Calculated properties

[DFT (PBE)] NiFeMn2 (P4/mmm, tetragonal), -2.25% uniaxial deformation along [110]: lattice constant a = 2.840 Å, lattice constant c = 11.62 Å, density = 7.957 g/cm³, mean distance to the nearest neighbour = 2.451 Å, shortest distance from Ni to its first shell of neighbours = 2.491 Å, longest distance from Ni to its first shell of neighbours = 2.524 Å
[PBE+D3(BJ)] WS2 (P63/mmc, hexagonal): lattice constant a = 3.154 Å, lattice constant c = 12.13 Å, density = 7.882 g/cm³, mean distance to the nearest neighbour = 2.407 Å, shortest distance from S to its first shell of neighbours = 2.407 Å, longest distance from S to its first shell of neighbours = 2.407 Å; vs observed: a = 3.18 Å (tungstenite), density = 7.7325 g/cm³ (molybdenite, 299 K, X-ray diffraction)